We ran SCAN on tetragonal rutile VO₂ and found that its formation energy from the elements is -2.65 eV per atom. In the lab, it shows a formation enthalpy of -713 kJ/mol (tetragonal).
When Cs₄K₂Ti₂O₇ [P2₁/c, No. 14] is calculated with r²SCAN, the formation energy from the elements is -2.40 eV per atom.